Calculated properties

| Compound | Case | Method | Remark | Favored charge state with the Fermi energy at the 4H-SiC VBM [e] | Stable charge state at the CBM of 4H-SiC [e] |
|---|---|---|---|---|---|
| silicon vacancy near the interface of SiO2 with the two polar faces of 4H-SiC in model 3 | 4H-SiC(0001) Si face against SiO2, interface 1, 5.8 Å into the 4H-SiC, 4 C nearest neighbours | r2SCAN | one site in one model; shallow levels aren't counted; the defect moves or rebonds away from this site; includes a wider rearrangement of the stack | 2 | -3 |